DFT results

compound & space group & theory & volume [Å³/atom] \\
\hline
Ba₃InGe & Fmmm & r2SCAN & 39.3 \\
V2CuAl3 & P63/mmc & r2SCAN & 14.3 \\